First-principles data

Calculations on Ni₃Cu₅ (P4mm) (uniaxial strain ε = -1% along [110]) with PET-OMat-S (machine-learned potential) yield an energy relative to the unstrained cell of 0.644 meV/atom and a uniaxial stress, positive in tension of -1.885 GPa.

With PET-OMat-S (machine-learned potential), we obtain for Cs₂TlCl₅ (I4mm) (ε = +1.5% along [110], all other strain components zero) an energy relative to the unstrained cell of 0.252 meV/atom and a uniaxial stress, positive in tension of 0.134 GPa.

Calculations on Ni5CuGa4 (P4/mmm) (-0.8% biaxial strain in the (001) plane) with r2SCAN meta-GGA (remark: doubtful) yield an energy relative to the unstrained cell of 0.195 meV/atom.

With GGA-PBEsol, we obtain for Ga₄Al₂As₃Bi₃ (P3m1) (shear strain of +5.4% between the [112̄0] and [0001] directions) an energy relative to the unstrained cell of 5.932 meV/atom and a shear stress of 1.242 GPa.

With SOGGA11, we obtain for In₆PAs₅ (C222) (ε_biax = +1% in the (100) plane) an energy relative to the unstrained cell of 0.829 meV/atom and a mean in-plane stress, positive in tension of 0.494 GPa.

Calculations on ordered Si₀.₅Ge₀.₃₇₅Sn₀.₁₂₅ (Pmm2) (ε_biax = +1.5% in the (010) plane) with SevenNet-l3i5 (machine-learned potential) yield an energy relative to the unstrained cell of 3.738 meV/atom and a mean in-plane stress, positive in tension of 1.690 GPa.

With MACE-MPA-0 (machine-learned potential), we obtain for Pt₇Al (Fm3̄m) (uniaxial strain ε = +1% along [111]) an energy relative to the unstrained cell of 1.164 meV/atom and a uniaxial stress, positive in tension of 2.421 GPa.

With r²SCAN-L, we obtain for tetragonal tungstic oxide (P4/ncc) (uniaxial strain ε = +3.6% along [100]) an energy relative to the unstrained cell of 7.257 meV/atom and a uniaxial stress, positive in tension of 5.118 GPa.